First-principles data

We ran r2SCAN+rVV10 on rescaled r2SCAN geometries on argon trapped by the ruthenium vacancy in cubic ruthenium monosilicide (RuSi) in Pm3̄m, no. 221 (Ar coordinated by 8 Si and 6 Ru) (remark: not checked against measurements; the small cell strains the interstitial, raising its energy) and found that its binding energy Eb between the vacancy and the Ar interstitial (zero-point vibrations omitted, positive if binding is favourable) is 4.82 eV and its Ar–vacancy binding energy (relative to interstitial Ar, positive for attraction, with r2SCAN ZPE correction) is 4.83 eV.